First-principles data

r2SCAN+rVV10 predicts that the etch step (*O)3SiF + HCl(g) → (*O)2SiClF + *OH (HCl breaking the Si-O back bond) on α-cristobalite SiO₂(101) surface with a coverage of 4.9 F/nm² (1.63 nm² cell) (remark: charges from the smooth valence density) has an overall Bader (AIM) charge on the atoms of gas-phase origin at the TS geometry of -0.03 e and a Bader charge summed over all atoms from the incoming gas in the adsorbed-product configuration of -0.03 e. r2SCAN+rVV10 gives the etch step (*N)2(*NH)SiF + H2O(g) → (*N)2SiF(OH)···*NH2 (H2O adding across the Si-N back bond (to *NH); biaxially strained by +2%) on β-Si₃N₄(0001) with NH₂ and NH coverages of 6.0 and 6.0 nm⁻² (1.56 nm² cell) (remark: charges from the smooth valence density) an overall Bader (AIM) charge on the atoms of gas-phase origin at the TS geometry of -0.17 e and a Bader charge summed over all atoms from the incoming gas in the adsorbed-product configuration of -0.31 e. r2SCAN+rVV10 predicts that the etch step COF2(g) → COF (on 1 Mg and 1 O) + F (on 2 Mg) (COF2 breaking its C-F bond) on (100) face of MgO with no preadsorbed species (1.41 nm² cell) (remark: the product is barely a minimum; charges from the smooth valence density) has a Bader charge summed over all atoms from the incoming gas in the adsorbed-product configuration of -0.43 e. r2SCAN+rVV10 predicts that the reaction SiMe3(NMe2) → SiMe3* + NMe2* (dissociative adsorption) on unpassivated a-HfO₂ surface (1.19 nm² cell) (remark: one patch of a glass that a learned potential made; charges from the smooth valence density) has a total Bader charge of the atoms that came from the gas (with the products adsorbed) of 0.28 e. r2SCAN+rVV10 predicts that the etch step CF3I(g) → CF3 (on 1 O and 1 Zr) + I (on 2 Zr) (CF3I breaking its C-I bond) on ZrO₂(1̄11) (monoclinic, clean surface) (1.33 nm² cell) (remark: charges from the smooth valence density) has an overall Bader (AIM) charge on the atoms of gas-phase origin at the TS geometry of -0.23 e and a Bader charge summed over all atoms from the incoming gas in the adsorbed-product configuration of -0.08 e.